Calculated properties

oxygen atom at a regular site near the amorphous Al₂O₃/amorphous InGaZn₄O₇ interface, 2.6 Å into the amorphous InGaZn4O7 from interface 2, total charge +1, reaction: O-H → H on another O, sought towards the channel's middle
functional: HSE06
remark: one path at one site in one model; not checked against measurements
forward barrier: 0.93 eV
reverse barrier: 0.86 eV
reaction energy (final less initial state): 0.06 eV

NiSi [Pnma], slip by [010] on (101), between atomic planes 1.36 Å apart, axes b < a < c
functional: LDA on r2SCAN geometries
remark: not checked against measurements
unstable stacking fault energy (relaxed only along the normal): 1654 mJ/m²

ordered Hf₀.₅Zr₀.₅O₂ [P-1], Er-on-Hf substitution (Er(Hf)), alloy with ordered site occupancies
functional: DD-RSH-CAM
remark: this method missed its lab check; 4f levels left out
transition level above valence band (+1/-1): 1.54 eV
transition level below conduction band (+1/-1): 4.97 eV

molybdenite (MoS₂) [P6₃/mmc], Te-on-S substitution (Te(S)), growth conditions chosen to minimise the dopant's formation energy, chemical potentials of -0.35 eV (Te) and -1.39 eV (S) referenced to the elements
functional: r2SCAN+rVV10 with HSE06 band edges
remark: not converged with the cell's size; not checked against measurements
formation energy with Fermi level at valence band top (charge 0): 0.21 eV
formation energy with Fermi level in mid gap: 0.21 eV